compound, space group, case, experimental value, theory, remark, result
WMoSe4, #12, "isolated sheet, 1 layer thick", -, PBE+D3(BJ), -, electron affinity 3.65 eV
PtNiCuAl3, #139, "neutral V_{Cu} defect, relative to the pure elements, supercell of 24 atoms", -, PBEsol, -, formation energy 0.13 eV
L11 NiCu, -, -, -, optB86b-vdW, doubtful, density of states within about 0.2 eV of the Fermi level 0.813 states/eV per atom; spin polarisation near the Fermi level -16.70 %; largest spin moment on one atom 0.133 μB
Hf2ZrTiO8, #82, -, -, PBEsol, -, calculated widest gap near the Fermi level 3.385 eV; calculated gap between filled and empty levels 3.385 eV
GeSi2N4(010) surface, #11, 5.9 Å thin film, -, LDA, -, calculated smallest direct gap 1.605 eV
4H-germanium(0001) surface, #194, "H-passivated thin film, t = 6.6 Å", -, PET-MAD-S 1.6 (machine-learned potential), -, surface energy relative to the bulk and H2 molecules 0.338 J/m²
Ti2PtAu(110) surface, #123, 8.0 Å thin film, -, PBEsol, -, work function 4.22 eV
HfTiO4, C2/m, "(100) surface, 10.1 Å film", -, RPBE, doubtful: it includes the strain energy of another functional's geometry, surface energy 0.75 J/m2
RuIrCo3, #8, "Cu_{Ru} defect, 25% Cu-doped", -, r²SCAN, -, density of states within about 0.4 eV of the Fermi level 1.017 states/eV per atom; spin polarisation near the Fermi level -32.56 %; net spin moment of the cell 26.95 μB; largest spin moment on one atom 2.028 μB
beta-silicon nitride(0001) surface, -, 5.9 Å thin film, Si3N4 (amorphous): electron affinity = 2.1 eV, HSE06@PBE, -, electron affinity 3.41 eV
L12 MnPt3(111) surface, -, 8.9 Å thin film, -, PBE, -, density of states within about 0.2 eV of the Fermi level 0.978 states/eV per atom; spin polarisation near the Fermi level 6.07 %; largest spin moment on one atom 3.868 μB
ScGa3Al2N6, #156, -, -, PBE, -, bulk modulus 170 GPa
Ni2InSb(100) surface, #31, 5.7 Å thin film, -, PBE, -, density of states within about 0.2 eV of the Fermi level 0.683 states/eV per atom
Na2PdI2Br4, #139, -, -, PET-MAD-S 1.6 (machine-learned potential), -, volume 31.4 Å³/atom
corundum-type chromic oxide, -, "P_{O} defect, substitution level 1/24", -, r²SCAN, doubtful: it includes the strain energy of another functional's geometry, substitution energy 7.30 eV
B2 HfRu, Pm-3m, "(110) surface, 9.1 Å film", -, PBE, -, work function 4.38 eV
monoclinic cobalt monogermanide(100) surface, -, 16.9 Å thin film, -, r²SCAN, doubtful: it includes the strain energy of another functional's geometry, surface energy 1.85 J/m2
CaAgGe, #189, "In_{Ag} defect, 11.1% In-doped", -, PBEsol, -, density of states within about 0.4 eV of the Fermi level 0.471 states/eV per atom
GeSb2S2Te2, #160, -, -, rev-vdW-DF2, -, volume 27.0 Å³/atom
MoFe2B4(001) surface, #71, 6.3 Å thin film, -, PBEsol, -, work function 4.67 eV
Hf2ZrS6, #148, -, -, HSE06@PBE, -, calculated widest gap near the Fermi level 1.728 eV; calculated gap between filled and empty levels 1.728 eV
MgZnO2, P4/mmm, "(110) surface, 4.2 Å film", "Mg0.5Zn0.5O (alloy): band gap = 4.5 eV (film, metastable solid solution)", PBE, -, calculated band gap 1.29 eV
InAlS3, R3c, -, -, PET-MAD-S 1.6 (machine-learned potential), -, shear modulus (Hill average) 41.91 GPa; Young's modulus (Hill average) 108.6 GPa; elastic constant C11 159.3 GPa; elastic constant C12 69.86 GPa; elastic constant C13 49.89 GPa; elastic constant C33 142.6 GPa
KHg2(110) surface, #74, 6.7 Å thin film, -, PBE, -, surface energy 0.22 J/m2
NbWSe2Te2, #156, "Sb_{Te} defect (next to 3 Nb), substitution level 1/8", -, PBE+D3(BJ), -, lattice constant a 3.409 Å; lattice constant c 13.30 Å; mean distance from the doped site to its 3 nearest neighbours 2.928 Å; change in volume per atom -0.759 %
YAgF4(11-20) surface, #166, 6.0 Å thin film, -, PBE, -, electron affinity 4.20 eV
Na2Zn2AsSb, #99, "Li_{Zn} defect, 25% Li-doped", -, rVV10, -, density of states within about 0.4 eV of the Fermi level 0.157 states/eV per atom
NbRu2Al(110) surface, #123, 6.6 Å thin film, -, PW91, doubtful, density of states within about 0.2 eV of the Fermi level 0.784 states/eV per atom
diamond cubic Si, Fd-3m, "(001) surface, 5.4 Å film, hydrogen-capped", -, PBE, -, electron affinity 3.31 eV
BaMg2Tl, Fm-3m, "Hg substituting for Tl, 1 in 8", -, r2SCAN+D4, -, density of states within about 0.4 eV of the Fermi level 0.372 states/eV per atom
CsCl-type PdAl(110) surface, -, 6.5 Å thin film, -, PBEsol, -, density of states within about 0.2 eV of the Fermi level 0.444 states/eV per atom
cesium hexaiodostannate(IV) (Cs2SnI6), #225, -, -, PBEsol+D3(BJ), -, bulk modulus 24 GPa